Simulation summary

crystal	space group	functional	average volume per atom [Å³/atom]
cubic Ta2V6Ru16ZnGe7	Fm-3m	r²SCAN	13.7
Fe(OH)Br	C2/m	r2SCAN+U+rVV10	14.7